r²SCAN predicts that WC (P-6m2) (WC prototype, fully relaxed shear in the (0001)[2-1-10] slip system) (remark: this method missed its lab check; in r2SCAN an instability sets in before the peak) has a τ_ideal (true shear stress, first peak) of 46.2 GPa and an ideal-strength-to-shear-modulus ratio of 0.145.